DFT results

Within DFT-r2SCAN, TaMnFe4 (#216) is found to have a magnetization M of 1.98 μB/atom.

Within DFT-r2SCAN, NaLuPb (P63/mmc) is found to have a V/N of 26.3 Å³/atom.